{"formula": "EuIrCuZn", "sg": "R3m", "xc": "PBEsol", "mean density of states in a window of roughly ±0.2 eV centred on EF [states/eV per atom]": 2.125, "⟨vF⟩ [10⁵ m/s]": 0.983, "spin polarization near the Fermi level [%]": 80.65, "polycrystalline shear modulus in the Voigt-Reuss-Hill approximation [GPa]": 34.69, "Hill-averaged Young's modulus [GPa]": 89.59, "elastic constant C11 [GPa]": 165.9}
{"formula": "Al3NP2", "sg": "P-4m2", "case": "+3% uniaxial strain along [001]", "xc": "PBEsol", "strain energy [meV/atom]": 3.485, "σ_uniaxial (tensile > 0) [GPa]": 2.390}